When Al5PAsSb3 (Imm2) (at 1 GPa) is calculated with DFT-PBEsol (remark: without LO-TO splitting), the top zone-centre optical mode is 391 cm-1.